PBE predicts that Sn7Ge (space group P-43m, cubic) ((110) in-plane biaxial strain of +1.5%, no out-of-plane cell relaxation) has a density of states within about 0.2 eV of the Fermi level of 0.109 states/eV per atom, an energy relative to the unstrained cell of 4.344 meV/atom and a mean in-plane stress, positive in tension of 1.275 GPa.